Simulation summary

At the DFT (r2SCAN) level, Ge substituting for Ga (Ge_Ga) in ordered IrIn1.25Ga0.75 (space group No. 215) (1 in 6) shows a lattice constant a of 6.190 Å, a mean distance from the doped site to its 4 nearest neighbours of 2.603 Å and a change in volume per atom of -0.027 %.